* Zr2CN (space group R-3m, #166), (11-20)-oriented surface, film 9.8 angstroms in thickness: DFT (r2SCAN) vacuum work function 3.0 eV
* ordered Si0.5Ge0.25Sn0.25 (space group P-4m2, #115), neutral Si-on-Ge antisite (Si_Ge), supercell size: 32 atoms, reference: pure elements: DFT (LDA) defect formation enthalpy ΔH_f 0.0 eV
* Sr3CrN3 (space group P63/m), In substituting for Cr, 1 in 4: DFT-PBE substitutional energy 2.8 eV
* BiSbSeSTe, two-dimensional (2D) nanosheet: WC EA 4.8 eV
* Ga4PN3 (space group P-43m), neutral P vacancy, 64-atom cell, from the pure elements: DFT-PBE (remark: doubtful: it includes the strain energy of another functional's geometry) defect formation enthalpy ΔH_f 0.6 eV
* ScAlO3 (space group R3c, #161): DFT-PBEsol unit cell dimension a 5.066 Å, cell length c 13.16 Å, density ρ 4.085 g/cm^3, average nearest-neighbor distance 1.913 Å, average bond length from Al to its 6 closest atoms 1.924 Å [experiment: ScAlO3 (perovskite, Pnma): density = 4.28 g/cm³]
* Zr2Co2In (space group P4/mbm, #127), (100)-oriented surface, film 10.6 angstroms in thickness: DFT-PBEsol computed bandgap 0.0 eV
* OsSbSe (space group P21/c), (100) surface, 11.7 Å film: DFT (LDA) valence band maximum below the vacuum level 4.9 eV
* Ga2InAsSb2 (space group P3m1), (11-20) surface, 8.6 Å film: PET-MAD-S 1.6 (machine-learned potential) surface energy σ 0.5 J m⁻²
* ordered Mg0.25Cd0.75Te (space group R3m, #160), (11-20)-oriented surface, film 9.2 angstroms in thickness: DFT (LDA) valence band maximum below the vacuum level 5.5 eV
* ZrTiNiSi3 (space group Amm2, #38): DFT-PBEsol atomic volume 15 Å^3/atom
* WO3 (space group Im-3, #204), Mo replacing W (Mo_W), 1 out of 8: HSE03 computed max. energy gap near E_F 0.998 eV, computed ε(lowest unoccupied) − ε(highest occupied) 0.998 eV [experiment: undoped WO3 (phase not stated): band gap = 2.8 eV (orthorhombic)]